Computed values

Within linear response in r2SCAN, Nb2Te (P4/nmm) is found to have an electron-phonon coupling constant λ (r2SCAN) of 1.07.
Pu2Si3 (Cmcm) was studied in r2SCAN, where its calculated band-gap energy equals 0.00 eV.
Within r2SCAN, the (10-12) facet of NiAs-type scandium monotelluride (P63/mmc) is found to have a surface energy per unit area of 0.72 J m-2.
CsAg3S2 (C2/m) was studied in r2SCAN, where its high-frequency dielectric constant ε∞ (r2SCAN) equals 6.34.